Computed values

Within optB86b-vdW, a bilayer of GaSe-type Ga2SSe (S-Ga-Ga-Se from the bottom) on HfS2 in AbC CaaC stacking (sites lettered from the bottom, anions in capitals, strained to a common lattice) (remark: not checked against measurements; sensitive to the choice of valence shells) is found to have an energy relative to AbC AbbA stacking of 73.60 meV per unit cell and a d_int (distance between the layers' facing atomic planes) of 3.606 Å. V_O defect in the interface region of a-HfO2 on a-In2O3 (distance from interface 1 into the amorphous In2O3: 0.6 Å) was studied in HISS (remark: one site in one model; one charge is only metastable; the glass itself may hold the carrier; includes a wider rearrangement of the stack; a lower structure may be missing; the same calculation in HSE06 missed its lab check), where its E(+2/0) − EV, with EV of amorphous In2O3 equals 3.54 eV.